Simulation summary

Q: What does r²SCAN give for the monoclinic Au₂AsP₂ (0 0 1) surface [C2/m]?
A: The work function is 4.83 eV.

Task: estimate the r²SCAN result for the hexagonal ThMn₂Co₃ (21-30) surface [P6/mmm].
Answer: work function 3.41 eV

Q: What does r²SCAN give for the tetragonal DyZrSn (0 0 1) surface [I4/mmm]?
A: The work function is 2.80 eV.

Q: What does r²SCAN give for the hexagonal YScB₄ (20-23) surface [P6/mmm]?
A: The work function is 3.34 eV.